{"formula": "rhombohedral CuBiS2", "sg": "R-3m", "case": "(11-20) slab, 10.4 Å thick film", "xc": "PBEsol", "surface energy [J/m2]": 0.35}
{"formula": "tetragonal WPd3", "sg": "I4/mmm", "case": "(100) slab, 3.8 Å thick film", "xc": "TM", "remark": "doubtful: it includes the strain energy of another functional's geometry", "surface energy [J/m2]": 2.48}
{"formula": "hexagonal Sc4GaN3", "sg": "P6_3/mmc", "case": "W on the Sc site (3-fold site), 12.5% W-doped", "xc": "r²SCAN+SOC", "density of states within about 0.4 eV of the Fermi level [states/eV per atom]": 0.284}
{"formula": "tetragonal Mg3PtAu2", "sg": "P4/mmm", "case": "(110) slab, 4.5 Å thick film", "xc": "PET-MAD-S 1.6 (machine-learned potential)", "surface energy [J/m2]": 1.06}